Relaxed structures from a DFT study of an In vacancy near the interface of HfO2 on In-terminated InAs(001)

They can include metastable forms and reference structures, such as a clean host or a free molecule. Learned potentials proposed many of the starting structures, and made any amorphous part.

A periodic cell (As40H2Hf42In47O95, charge -3), relaxed in HSE06:
226
Lattice="12.2171 0 0 0 12.2171 0 -0.5656 0.4822 28.2393" pbc="T T T"
O 1.11 0.653 0.02
In 5.725 9.616 0.014
In 5.91 3.256 0.316
In 8.621 6.93 0.389
In 12.068 9.167 0.406
In 0.369 2.621 0.539
In 9.342 11.911 0.581
In 2.64 6.428 0.895
In 2.898 12.128 0.928
As 7.438 4.877 1.737
As 7.371 10.761 1.832
As 10.517 1.645 1.854
As 10.613 7.539 1.906
As 4.473 7.999 1.888
As 4.569 1.618 1.987
As 1.08 4.659 2.048
As 1.275 10.58 2.18
In 9.05 9.185 3.246
In 2.911 3.235 3.294
In 9.09 3.402 3.348
In 5.918 6.317 3.356
In 6.045 0.113 3.49
In 12.003 0.107 3.465
In 2.877 9.158 3.681
As 10.773 4.977 4.639
As 1.166 7.461 4.72
As 1.382 1.687 4.882
As 7.572 1.748 4.873
As 4.394 4.763 4.885
As 7.508 7.767 4.897
As 10.462 10.752 4.91
As 4.471 10.827 4.999
In 11.982 3.292 6.256
In 9.088 6.141 6.275
In -0.092 9.162 6.274
In 9.012 0.139 6.403
In 2.875 0.155 6.406
In 5.952 3.225 6.351
In 2.793 6.285 6.368
In 6.005 9.275 6.447
As 4.395 1.717 7.913
As 10.582 1.676 7.873
As 1.312 4.725 7.941
As 7.463 4.765 7.889
As 4.41 7.749 7.913
As 10.516 7.747 7.88
As 1.37 10.759 7.869
As 7.515 10.822 7.986
In 9.027 3.224 9.317
In 2.855 3.236 9.433
In -0.183 6.294 9.448
In 5.928 6.259 9.437
In 2.91 9.282 9.428
In -0.157 12.29 9.352
In 5.9 12.362 9.385
In 9.051 9.233 9.46
As 7.481 1.708 10.806
As 1.306 1.649 10.895
As 4.337 4.814 10.998
As 10.441 4.784 10.95
As 1.358 7.821 11.033
As 7.447 7.761 11.027
As 10.672 10.698 10.971
As 4.447 10.796 10.962
In 8.98 12.262 12.165
In 6.009 3.291 12.303
In 11.956 3.186 12.355
In 2.854 12.342 12.358
In 2.823 6.329 12.613
In 8.957 6.262 12.585
In 5.981 9.326 12.576
In 0.008 9.345 12.731
As 4.505 1.674 13.667
As 10.251 1.687 13.72
As 7.722 10.822 13.914
As 1.256 4.602 13.998
As 7.345 4.694 14.119
As 10.596 7.666 14.154
As 4.315 7.95 14.169
As 1.533 11.053 14.219
In 6.005 12.366 15.124
In 3.091 3.175 15.217
In 11.851 0.431 15.289
In 8.552 2.753 15.466
In 11.547 5.562 15.501
In 5.598 6.089 15.49
In 9.41 9.484 15.639
In 3.238 9.724 15.933
O 11.092 10.799 15.997
O 10.109 4.154 16.095
O 3.923 4.906 16.058
O 5.14 10.835 16.22
O 6.671 1.699 16.44
O 2.696 1.741 16.593
O -0.156 1.981 16.788
H 8.257 9.291 16.9
O 9.405 1.757 17.157
O 1.575 9.278 17.292
O 5.619 6.345 17.634
O 8.432 6.549 17.643
O 10.925 8.355 17.574
O 11.79 5.385 17.676
Hf -0.271 10.122 17.714
Hf 10.712 3.249 17.812
O 4.12 9.075 17.799
Hf 1.449 1.704 18.028
Hf 3.861 5.308 18.07
Hf 5.662 10.388 18.18
Hf 5.833 1.831 18.274
O 4.695 3.381 18.308
O 0.799 11.955 18.287
Hf 10.237 6.735 18.488
O 10.109 10.906 18.535
O 7.521 11.416 18.465
O 4.897 12.308 18.501
O 2.279 3.946 18.552
O 2.293 6.565 18.684
Hf 9.068 0.513 18.752
O 6.91 8.911 18.946
Hf 7.084 6.832 18.986
O 9.743 4.604 19.125
Hf 2.568 8.707 19.081
O 7.554 2.044 19.248
O 0.108 3.111 19.186
Hf 0.765 5.181 19.442
O 10.028 2.136 19.617
O 2.613 1.334 19.668
O 0.465 9.632 19.65
Hf 8.634 9.98 19.685
O 9.007 7.792 19.838
O 2.899 10.619 19.758
O 4.347 5.15 20.035
O 11.744 6.874 19.959
O 7.232 5.092 20.051
Hf 3.478 3.243 20.239
O 4.316 7.966 20.192
O 5.341 10.486 20.244
Hf 8.46 3.52 20.305
O 5.055 1.911 20.422
Hf 1.209 11.506 20.408
Hf 4.236 12.158 20.477
O 9.018 11.851 20.628
O 11.743 12.561 20.562
O 2.131 4.933 20.981
Hf 11.534 2.403 21.099
O 1.811 7.888 21.085
O 10.21 9.557 21.182
Hf -0.09 8.448 21.254
O -0.304 4.564 21.384
Hf 3.438 6.55 21.404
O 6.856 7.336 21.44
Hf 5.605 8.947 21.521
O 7.666 9.788 21.669
O 1.224 2.556 21.823
O 2.627 12.204 21.815
O 5.786 12.368 21.938
O 6.962 3.313 22.016
O 9.713 3.271 21.956
O 8.848 5.888 22.031
Hf 8.854 7.994 22.004
Hf 10.525 11.554 22.049
O 0.372 10.454 22.14
O 3.74 2.925 22.27
Hf 6.871 5.333 22.311
O 4.965 5.655 22.482
Hf 5.511 1.971 22.63
O 10.838 7.485 22.63
O 11.165 1.203 22.688
Hf 10.528 5.122 22.816
O 4.193 8.092 22.783
Hf 1.384 4.516 22.881
Hf 2.312 1.492 23.238
O 8.954 12.375 23.186
O 2.696 5.936 23.286
O 5.582 10.105 23.261
Hf 7.138 11.443 23.273
O 0.04 5.643 23.84
Hf 9.78 1.961 23.953
O 8.577 8.122 23.955
O 10.751 10.667 23.977
O 4.088 1.069 24.066
O 11.022 3.541 24.129
O 6.678 1.059 24.154
O 0.984 0.443 24.308
O 1.845 3.205 24.299
O 6.777 5.393 24.302
Hf 4.508 6.199 24.408
Hf 0.627 10.612 24.369
O 9.778 5.79 24.636
Hf 4.201 9.281 24.584
O 0.335 8.606 24.74
Hf 10.56 7.831 24.81
O 2.669 10.599 24.753
O 8.32 3.03 24.868
O 7.844 10.617 25.008
O 5.725 7.864 25.061
O 3.144 7.674 25.299
O 4.079 4.597 25.375
O 10.593 0.998 25.497
Hf 7.452 8.649 25.717
Hf 11.486 4.797 25.766
Hf 8.191 4.903 25.889
Hf 9.78 11.208 25.852
Hf 7.054 1.806 26.031
O 5.022 10.447 26.047
Hf 3.903 12.283 26.009
O 9.698 9.118 26.071
O 1.31 5.341 26.226
Hf 1.29 7.382 26.193
O -0.078 11.189 26.175
Hf 0.35 1.025 26.256
O 2.422 1.484 26.325
Hf 2.526 3.707 26.274
O 11.484 6.814 26.254
O 0.194 3.109 26.622
O 8.025 6.808 26.579
O 5.311 1.223 26.695
O 8.303 0.495 26.754
O 9.874 4.437 26.87
O 6.873 3.629 26.98
H 2.786 6.726 27.506
O 6.898 8.946 27.645
O 3.491 11.497 27.849
O 3.43 3.998 27.943
O 0.882 8.401 27.853
O 10.105 11.098 27.858

A periodic cell (As40H2Hf42In47O95, net moment 1 μB), relaxed in HSE06:
226
Lattice="12.2171 0 0 0 12.2171 0 -0.5656 0.4822 28.2393" pbc="T T T"
In 11.729 3.192 0.341
In 5.914 3.294 0.278
In 8.576 7.178 0.523
In 9.305 11.87 0.494
In 2.632 6.795 0.84
In 2.878 12.135 0.912
As 7.485 4.87 1.699
As 7.304 10.845 1.788
As 10.488 1.553 1.881
As 4.49 1.672 1.93
As 1.135 4.847 1.933
As 4.626 8.027 1.877
As 1.318 10.525 2.273
In 8.927 8.974 2.899
In 2.858 3.196 3.322
In 8.924 3.261 3.253
In 5.94 6.217 3.359
As 11.913 6.28 3.381
In 5.943 0.145 3.462
In 12.009 12.257 3.499
In 3.008 9.117 3.621
As 10.344 10.595 4.682
As 10.635 4.701 4.819
As 7.503 7.751 4.826
As 1.374 1.633 4.872
As 7.531 1.685 4.895
As 4.384 4.692 4.854
As 1.285 7.474 4.909
As 4.471 10.795 5.023
In 9.015 6.233 6.341
In 11.953 9.215 6.281
In 9.003 12.215 6.327
In 2.877 0.113 6.438
In -0.114 3.135 6.429
In 5.93 3.169 6.379
In 2.879 6.08 6.497
In 6.032 9.237 6.452
As 10.523 1.568 7.843
As 1.335 10.702 7.825
As 4.382 1.676 7.93
As 7.46 4.724 7.865
As 4.404 7.722 7.896
As 10.513 7.722 7.916
As 1.308 4.669 8.038
As 7.514 10.779 7.986
In 9.018 3.172 9.318
In 5.926 6.229 9.447
In 2.882 9.24 9.431
In -0.178 12.232 9.362
In 5.896 12.319 9.404
In 2.873 3.164 9.52
In 12.015 6.27 9.527
In 9.023 9.208 9.509
As 7.47 1.674 10.806
As 1.28 1.586 10.903
As 4.427 10.753 10.948
As 10.415 4.733 10.952
As 4.344 4.79 11.007
As 7.43 7.723 11.036
As 10.663 10.66 10.985
As 1.349 7.801 11.051
In 8.975 12.237 12.182
In 6.013 3.264 12.322
In 11.946 3.148 12.369
In 2.845 12.296 12.372
In 8.942 6.229 12.607
In 2.819 6.302 12.637
In 5.961 9.294 12.588
In -0.002 9.323 12.773
As 4.492 1.647 13.657
As 10.236 1.667 13.731
As 7.7 10.797 13.914
As 1.247 4.573 13.994
As 7.335 4.673 14.133
As 10.58 7.645 14.163
As 4.303 7.93 14.182
As 1.524 11.032 14.24
In 5.992 12.352 15.129
In 3.093 3.159 15.213
In 11.84 0.417 15.301
In 8.541 2.739 15.478
In 11.541 5.541 15.503
In 5.588 6.072 15.502
In 9.391 9.476 15.64
In 3.236 9.711 15.945
O 11.078 10.783 16.002
O 10.099 4.141 16.104
O 3.915 4.885 16.074
O 5.133 10.827 16.235
O 6.655 1.687 16.448
O 2.706 1.736 16.602
O -0.163 1.974 16.797
H 8.259 9.286 16.923
O 9.394 1.748 17.172
O 1.573 9.265 17.302
O 10.913 8.346 17.588
O 11.78 5.371 17.685
O 5.613 6.327 17.651
O 8.42 6.535 17.651
Hf -0.278 10.103 17.711
Hf 10.704 3.241 17.819
O 4.12 9.063 17.815
Hf 1.448 1.706 18.023
Hf 3.864 5.29 18.082
Hf 5.658 10.381 18.19
Hf 5.823 1.823 18.275
O 4.682 3.368 18.338
O 0.798 11.948 18.282
Hf 10.226 6.719 18.486
O 7.518 11.403 18.471
O 4.894 12.303 18.525
O 2.271 3.927 18.57
O 10.107 10.908 18.552
O 2.29 6.548 18.693
Hf 9.058 0.507 18.758
Hf 7.077 6.822 18.995
O 6.9 8.897 18.971
O 9.728 4.592 19.141
Hf 2.567 8.694 19.085
O 0.096 3.109 19.201
O 7.536 2.038 19.265
Hf 0.765 5.18 19.436
O 10.013 2.128 19.638
O 0.468 9.629 19.65
O 2.584 1.3 19.682
Hf 8.634 9.969 19.677
O 9.001 7.774 19.849
O 2.905 10.599 19.786
O 11.739 6.86 19.963
O 4.336 5.133 20.065
O 7.227 5.09 20.095
O 4.319 7.945 20.209
Hf 3.449 3.237 20.255
Hf 8.454 3.507 20.315
O 5.349 10.483 20.262
Hf 1.214 11.525 20.366
O 5.024 1.914 20.461
Hf 4.231 12.145 20.491
O 8.99 11.842 20.647
O 11.728 12.559 20.56
O 2.118 4.935 20.998
Hf 11.529 2.393 21.098
O 1.81 7.871 21.098
Hf -0.09 8.43 21.232
O 10.209 9.546 21.173
O -0.31 4.554 21.417
Hf 3.44 6.538 21.422
O 6.866 7.329 21.463
Hf 5.606 8.934 21.519
O 7.668 9.785 21.694
O 1.23 2.559 21.821
O 2.615 12.206 21.835
O 6.963 3.316 22.049
O 9.708 3.254 21.988
Hf 8.861 7.992 22
Hf 10.515 11.546 22.024
O 5.775 12.377 21.957
O 8.86 5.88 22.064
O 0.368 10.465 22.12
O 3.71 2.949 22.313
Hf 6.886 5.338 22.316
O 4.986 5.654 22.525
Hf 5.496 1.995 22.624
O 10.839 7.468 22.635
O 11.185 1.19 22.705
Hf 10.535 5.114 22.824
O 4.2 8.078 22.804
Hf 1.392 4.499 22.892
Hf 2.3 1.493 23.221
O 5.571 10.116 23.244
Hf 7.133 11.442 23.229
O 8.966 12.366 23.228
O 2.706 5.914 23.32
O 0.051 5.652 23.849
Hf 9.775 1.966 23.931
O 10.726 10.611 23.924
O 8.59 8.071 23.963
O 4.069 1.085 24.095
O 6.694 1.111 24.144
O 11.057 3.531 24.156
Hf 0.646 10.589 24.254
O 1.031 0.425 24.357
O 1.766 3.184 24.36
O 6.852 5.41 24.354
Hf 4.511 6.219 24.424
Hf 4.217 9.307 24.568
O 9.812 5.762 24.708
O 0.35 8.594 24.679
O 2.629 10.528 24.699
Hf 10.573 7.838 24.797
O 8.409 3.078 24.958
O 7.827 10.594 24.969
O 5.734 7.876 25.074
O 3.171 7.669 25.317
O 4.142 4.581 25.395
O 10.597 0.987 25.478
Hf 11.578 4.816 25.719
Hf 7.487 8.629 25.703
Hf 9.748 11.194 25.742
Hf 8.18 4.982 25.9
Hf 7.058 1.855 26.003
O 9.688 9.116 26.042
O 4.995 10.56 25.994
Hf 3.909 12.382 26.008
Hf 1.309 7.424 26.125
O -0.151 11.103 26.068
Hf 0.346 1.12 26.203
O 1.34 5.342 26.194
Hf 2.596 3.742 26.301
O 11.532 6.828 26.251
O 2.431 1.587 26.417
O 8.272 0.508 26.708
O 5.3 1.314 26.725
O 8.052 6.844 26.704
O 0.121 3.112 26.832
O 6.899 3.685 26.983
O 9.996 4.512 27.036
H 2.683 6.683 27.537
O 6.875 9.063 27.586
O 0.979 8.633 27.715
O 10.088 11.085 27.802
O 3.463 11.506 27.834
O 3.417 4.133 28.003
O 0.511 12.687 28.032
In -0.105 10.498 28.103
In 5.188 10.236 28.163

A periodic cell (As40H2Hf42In47O95, charge -2, net moment 1 μB), relaxed in HSE06:
226
Lattice="12.2171 0 0 0 12.2171 0 -0.5656 0.4822 28.2393" pbc="T T T"
In 5.668 9.533 0.016
O 1.102 0.631 0.05
In 5.955 3.28 0.32
In 8.557 6.884 0.41
In 9.319 11.891 0.5
In 0.334 2.582 0.58
In 3.122 5.68 0.678
In 2.922 12.15 0.952
As 10.58 8.045 1.568
As 10.476 1.593 1.839
As 7.484 4.855 1.789
As 4.467 7.75 1.773
As 7.357 10.74 1.783
As 4.583 1.662 1.967
As 1.152 4.631 1.986
As 1.297 10.572 2.175
In 8.995 9.242 3.325
In 2.883 3.192 3.365
In 9.103 3.335 3.394
In 5.959 6.314 3.396
In 6.036 0.087 3.455
In 11.978 0.082 3.451
In 2.864 8.952 3.533
As 10.78 4.944 4.635
As 1.12 7.396 4.716
As 1.366 1.629 4.896
As 7.544 1.705 4.878
As 4.402 4.749 4.891
As 7.537 7.743 4.937
As 4.426 10.726 4.866
As 10.476 10.749 4.945
In 11.998 3.275 6.273
In 9.121 6.108 6.306
In -0.072 9.132 6.284
In 9.003 0.13 6.426
In 5.94 3.198 6.367
In 2.788 6.27 6.367
In 5.979 9.28 6.42
In 2.895 12.283 6.362
As 4.38 1.663 7.887
As 10.578 1.67 7.878
As 1.318 4.709 7.946
As 7.462 4.742 7.887
As 4.405 7.742 7.9
As 10.527 7.731 7.891
As 1.375 10.734 7.871
As 7.498 10.801 7.978
In 9.023 3.211 9.333
In -0.155 12.275 9.349
In 2.855 3.195 9.424
In 5.923 6.248 9.428
In 2.91 9.262 9.438
In 5.894 12.344 9.388
In -0.18 6.274 9.463
In 9.038 9.213 9.459
As 7.473 1.691 10.808
As 1.299 1.631 10.899
As 4.331 4.793 10.982
As 10.436 4.772 10.959
As 7.436 7.745 11.026
As 1.355 7.806 11.04
As 10.665 10.683 10.961
As 4.441 10.784 10.968
In 8.98 12.25 12.165
In 6.004 3.281 12.303
In 11.951 3.173 12.361
In 2.847 12.328 12.367
In 2.822 6.31 12.613
In 8.948 6.254 12.592
In 5.973 9.312 12.579
In -0.003 9.332 12.734
As 4.496 1.669 13.668
As 10.242 1.678 13.728
As 7.714 10.814 13.912
As 1.246 4.592 14.001
As 7.344 4.679 14.12
As 10.581 7.663 14.165
As 4.305 7.943 14.171
As 1.518 11.045 14.228
In 6.003 12.366 15.121
In 3.083 3.169 15.22
In 11.841 0.431 15.303
In 8.547 2.738 15.483
In 11.536 5.555 15.505
In 5.596 6.082 15.479
In 9.396 9.493 15.643
In 3.232 9.729 15.936
O 11.068 10.814 16.031
O 10.099 4.147 16.11
O 3.916 4.906 16.053
O 5.146 10.834 16.222
O 6.676 1.698 16.444
O 2.689 1.738 16.602
O -0.163 1.99 16.799
H 8.258 9.319 16.922
O 9.402 1.746 17.19
O 1.562 9.293 17.308
O 5.614 6.35 17.627
O 8.433 6.557 17.648
O 10.919 8.368 17.591
O 11.783 5.391 17.684
Hf -0.284 10.13 17.736
Hf 10.706 3.251 17.826
O 4.109 9.093 17.807
Hf 1.441 1.713 18.034
Hf 3.853 5.319 18.057
Hf 5.663 10.395 18.181
Hf 5.836 1.842 18.276
O 4.692 3.389 18.304
O 0.783 11.968 18.312
O 2.271 3.954 18.546
Hf 10.236 6.744 18.497
O 7.522 11.424 18.514
O 4.896 12.319 18.498
O 10.108 10.923 18.6
O 2.284 6.572 18.692
Hf 9.068 0.525 18.797
Hf 7.076 6.834 18.98
O 6.899 8.914 18.971
O 9.743 4.613 19.14
Hf 2.557 8.716 19.085
O 0.102 3.118 19.208
O 7.55 2.056 19.266
Hf 0.759 5.189 19.445
O 10.021 2.149 19.643
O 2.601 1.351 19.681
O 0.452 9.638 19.675
Hf 8.625 9.988 19.715
O 9.006 7.809 19.845
O 2.883 10.629 19.768
O 7.225 5.098 20.049
O 4.342 5.162 20.024
O 11.744 6.884 19.972
Hf 3.479 3.259 20.224
O 4.306 7.964 20.181
O 5.321 10.492 20.239
Hf 8.461 3.535 20.32
O 5.047 1.924 20.419
Hf 1.195 11.517 20.42
Hf 4.219 12.166 20.465
O 11.725 12.566 20.595
O 8.996 11.871 20.714
O 2.126 4.921 20.984
Hf 11.519 2.415 21.12
O 1.81 7.891 21.101
O 10.2 9.559 21.233
Hf -0.088 8.447 21.276
O -0.307 4.576 21.407
Hf 3.433 6.546 21.396
O 6.854 7.332 21.438
Hf 5.596 8.939 21.497
O 7.649 9.79 21.679
O 2.619 12.219 21.825
O 1.188 2.558 21.879
O 5.781 12.378 21.91
O 6.953 3.319 22.014
O 9.711 3.279 21.983
O 8.849 5.874 22.03
Hf 8.85 7.977 22.004
Hf 10.54 11.55 22.09
O 0.366 10.475 22.162
O 3.716 2.927 22.266
Hf 6.866 5.337 22.307
O 4.957 5.633 22.472
Hf 5.497 1.985 22.608
O 10.829 7.461 22.636
O 11.129 1.208 22.708
Hf 10.529 5.123 22.837
O 4.215 8.072 22.768
Hf 1.381 4.513 22.893
Hf 2.317 1.498 23.245
O 5.556 10.124 23.228
Hf 7.119 11.437 23.196
O 2.7 5.926 23.285
O 8.99 12.296 23.375
O 0.05 5.638 23.873
O 8.566 8.107 23.949
Hf 9.804 1.966 24.015
O 10.808 10.686 24.046
O 4.086 1.084 24.085
O 6.671 1.073 24.105
O 11.034 3.542 24.172
O 0.99 0.469 24.338
O 1.861 3.226 24.346
O 6.769 5.402 24.3
Hf 4.513 6.201 24.39
Hf 0.682 10.619 24.394
Hf 4.217 9.287 24.564
O 9.777 5.797 24.651
O 0.328 8.614 24.657
O 2.709 10.629 24.701
Hf 10.557 7.841 24.804
O 8.313 3.043 24.863
O 5.724 7.858 25.045
O 7.734 10.585 24.982
O 3.15 7.683 25.229
O 4.095 4.591 25.39
O 10.626 0.97 25.533
Hf 7.443 8.616 25.723
Hf 9.607 11.229 25.7
Hf 11.493 4.815 25.8
Hf 8.197 4.904 25.882
Hf 6.997 1.83 25.977
O 9.653 9.152 26.021
Hf 3.889 12.275 26.025
Hf 1.296 7.43 26.137
O 4.99 10.436 26.068
O 11.489 6.839 26.25
Hf 0.374 1.065 26.277
Hf 2.547 3.736 26.278
O 1.324 5.339 26.293
O 0.187 11.19 26.296
O 2.453 1.549 26.394
O 8.021 6.792 26.596
O 8.233 0.513 26.682
O 5.28 1.24 26.698
O 0.191 3.123 26.671
O 9.868 4.441 26.882
O 6.844 3.647 26.962
H 2.84 6.968 27.383
O 0.96 8.645 27.567
O 6.869 8.906 27.646
O 10.096 11.167 27.698
O 3.482 11.496 27.867
O 3.449 4.318 28.01
In -0.314 10.119 28.19

A periodic cell (As40H2Hf42In48O95), relaxed in r2SCAN:
227
Lattice="12.2171 0 0 0 12.2171 0 -0.5656 0.4822 28.2393" pbc="T T T"
In 11.746 3.053 0.292
In 5.952 3.277 0.274
In 8.685 6.93 0.384
In 9.222 11.816 0.477
In 3.161 5.772 0.641
In 2.863 12.123 0.875
As 10.715 8.03 1.607
As 7.495 4.873 1.727
As 1.164 4.575 1.801
As 4.532 7.758 1.767
As 7.301 10.7 1.814
As 10.417 1.5 1.855
As 4.518 1.657 1.89
As 1.324 10.538 2.256
In 11.896 6.296 3.222
In 2.853 3.146 3.328
In 8.924 3.22 3.29
In 9.023 9.215 3.266
In 5.966 0.093 3.416
In 5.994 6.29 3.389
In 12.038 0.077 3.467
In 3.004 9.027 3.512
As 4.371 4.735 4.829
As 10.496 4.696 4.825
As 1.364 1.647 4.909
As 7.462 1.677 4.889
As 1.297 7.6 4.908
As 7.523 7.78 4.915
As 4.448 10.757 4.927
As 10.425 10.789 4.901
In 8.96 0.125 6.434
In 5.885 3.2 6.369
In 12.042 3.202 6.386
In 8.994 6.2 6.404
In 12.031 9.254 6.356
In 2.884 12.294 6.4
In 2.848 6.161 6.453
In 5.993 9.286 6.46
As 10.533 1.645 7.905
As 4.362 1.67 7.912
As 7.407 4.725 7.913
As 4.4 7.743 7.912
As 10.519 7.736 7.92
As 1.364 10.751 7.902
As 1.296 4.706 8.002
As 7.494 10.803 8.013
In 8.998 3.211 9.366
In -0.18 12.272 9.397
In 5.879 12.348 9.421
In 2.848 3.181 9.48
In 5.899 6.253 9.475
In 12.023 6.292 9.528
In 2.895 9.249 9.47
In 9.025 9.217 9.511
As 7.461 1.685 10.834
As 1.28 1.626 10.925
As 4.312 4.795 11.01
As 10.417 4.771 10.976
As 10.658 10.675 10.997
As 4.432 10.775 10.979
As 7.422 7.746 11.05
As 1.347 7.811 11.078
In 8.952 12.226 12.205
In 5.995 3.285 12.328
In 11.934 3.169 12.391
In 2.841 12.32 12.387
In 8.931 6.251 12.622
In 5.974 9.327 12.619
In 2.806 6.299 12.66
In -0.008 9.343 12.791
As 4.501 1.654 13.677
As 10.22 1.676 13.734
As 1.248 4.565 14.028
As 7.74 10.77 13.968
As 7.331 4.685 14.138
As 10.581 7.645 14.179
As 4.296 7.943 14.182
As 1.518 11.057 14.254
In 6.019 12.348 15.124
In 3.104 3.154 15.244
In 11.819 0.431 15.317
In 8.524 2.735 15.493
In 11.534 5.538 15.514
In 5.596 6.098 15.503
In 9.43 9.398 15.763
In 3.231 9.721 15.945
O 11.081 10.783 16.017
O 10.075 4.145 16.125
O 3.914 4.908 16.069
O 5.14 10.822 16.228
O 6.677 1.705 16.444
O 2.745 1.711 16.632
O -0.141 2.011 16.785
H 8.191 9.309 16.958
O 9.423 1.717 17.166
O 1.564 9.25 17.302
O 8.417 6.538 17.641
O 10.88 8.359 17.556
O 11.785 5.37 17.688
O 5.605 6.348 17.653
Hf -0.26 10.121 17.724
Hf 10.708 3.236 17.827
O 4.117 9.063 17.815
Hf 1.453 1.702 18.027
Hf 3.858 5.305 18.076
Hf 5.66 10.382 18.183
Hf 5.825 1.828 18.271
O 4.688 3.379 18.314
O 0.795 11.945 18.264
Hf 10.223 6.719 18.485
O 7.514 11.407 18.473
O 4.887 12.306 18.507
O 2.272 3.93 18.558
O 10.107 10.9 18.563
O 2.285 6.552 18.703
Hf 9.063 0.502 18.763
Hf 7.071 6.817 18.996
O 6.888 8.894 18.993
O 9.737 4.605 19.148
Hf 2.563 8.692 19.087
O 0.104 3.103 19.208
O 7.541 2.039 19.259
Hf 0.757 5.177 19.445
O 10.014 2.132 19.634
O 2.576 1.302 19.696
O 0.463 9.626 19.659
Hf 8.629 9.964 19.684
O 9.001 7.769 19.842
O 2.896 10.607 19.769
O 11.744 6.879 19.955
O 4.35 5.134 20.057
O 7.217 5.075 20.072
Hf 3.457 3.243 20.246
O 4.319 7.938 20.188
Hf 8.46 3.506 20.316
O 5.336 10.483 20.252
O 5.03 1.921 20.441
Hf 1.213 11.525 20.388
Hf 4.229 12.149 20.477
O 11.722 12.559 20.53
O 8.976 11.845 20.665
O 2.127 4.924 20.995
Hf 11.536 2.386 21.1
O 1.816 7.871 21.112
O 10.212 9.539 21.173
Hf -0.085 8.428 21.254
O -0.302 4.564 21.396
Hf 3.442 6.535 21.412
O 6.862 7.315 21.443
Hf 5.605 8.927 21.5
O 7.667 9.78 21.688
O 1.226 2.553 21.845
O 2.628 12.199 21.845
O 5.782 12.375 21.926
O 9.723 3.244 21.986
O 6.972 3.299 22.034
O 8.857 5.855 22.041
Hf 8.858 7.973 21.994
Hf 10.519 11.536 22.025
O 0.378 10.483 22.118
O 3.718 2.949 22.307
Hf 6.88 5.323 22.299
O 4.98 5.641 22.515
Hf 5.503 1.987 22.614
O 10.828 7.438 22.619
O 11.207 1.168 22.701
Hf 10.547 5.116 22.813
O 4.209 8.072 22.778
Hf 1.397 4.491 22.893
Hf 2.322 1.483 23.229
O 5.564 10.121 23.229
Hf 7.142 11.429 23.189
O 2.714 5.895 23.317
O 8.982 12.356 23.256
Hf 9.797 1.969 23.921
O 0.073 5.654 23.853
O 10.723 10.588 23.899
O 8.566 8.055 23.951
O 4.08 1.074 24.109
O 6.685 1.087 24.119
O 11.091 3.527 24.141
O 6.84 5.375 24.329
Hf 0.645 10.584 24.271
O 1.049 0.434 24.358
O 1.819 3.203 24.388
Hf 4.506 6.207 24.419
O 0.337 8.584 24.587
Hf 4.213 9.3 24.555
O 9.818 5.748 24.684
O 2.652 10.561 24.73
Hf 10.563 7.842 24.788
O 8.392 3.054 24.907
O 7.8 10.589 24.946
O 5.735 7.854 25.061
O 3.16 7.673 25.235
O 4.14 4.566 25.424
O 10.589 1.01 25.483
Hf 11.593 4.823 25.723
Hf 7.47 8.65 25.691
Hf 9.735 11.215 25.707
Hf 8.193 4.933 25.844
Hf 7.034 1.836 25.97
O 9.671 9.124 26.02
O 5.028 10.481 26.03
O -0.19 11.118 26.039
Hf 3.912 12.328 26.032
Hf 1.291 7.501 26.125
Hf 0.337 1.087 26.202
O 11.522 6.838 26.239
Hf 2.579 3.732 26.298
O 1.351 5.338 26.275
O 2.46 1.581 26.474
O 8.063 6.797 26.593
O 8.234 0.493 26.675
O 5.291 1.304 26.727
O 0.145 3.085 26.768
O 6.895 3.674 26.964
O 9.997 4.464 27.003
H 2.833 7.048 27.353
O 0.98 8.808 27.483
O 6.937 8.935 27.643
O 10.055 11.139 27.74
O 3.509 11.472 27.858
O 3.428 4.392 28.049
O 0.47 12.688 28.035
In -0.202 10.399 28.12
In 5.139 10.03 28.193
